DFT results

At the DFT (r2SCAN) level, perovskite CaRhO3 in Pnma shows a magnetic moment of 0.20 μB/atom.
According to DFT (r2SCAN), VMo2C2 in C2/m, No. 12 has a volume per atom of 11.1 Å³/atom.